Calculated properties

RuBe3 (Pmmn), (001) surface
functional: r2SCAN
surface energy: 2.00 J/m²

CaRu$_{2}$H$_{6}$ (calcium ruthenium hydride) (#62), temperature: 300
functional: Boltzmann equation in r2SCAN
mean lattice thermal conductivity at 300 K by the Boltzmann equation in r2SCAN: 4.65 W/(m K)
lattice thermal conductivity in its worst direction at 300 K by the Boltzmann equation in r2SCAN: 4.18 W/(m K)
ratio of the best direction's lattice thermal conductivity to the worst's at 300 K by the Boltzmann equation in r2SCAN: 1.28
mean width of the phonons, as a share of their frequency, at 300 K by the Boltzmann equation in r2SCAN: 5.10 %
share of the lattice thermal conductivity that is tunnelling between modes at 300 K by the Boltzmann equation in r2SCAN: 6.00 %